First-principles data

InGaZnO₄ in the amorphous phase, O atom (bonded to 1 In and 2 Ga; 3.88 Å from the defect) at interstitial H (charge -1; as a hydroxyl; nearest metals In at 2.5 Å, Ga at 2.6 Å, Ga at 2.7 Å, In at 2.8 Å and Ga at 2.9 Å); LAK on r2SCAN geometries (remark: such values missed their lab check; a learned potential made the glass; metals trap two of the electrons, and in HSE06 such forms are almost never as stable as charge +1); ¹⁷O C_Q: 5.51 MHz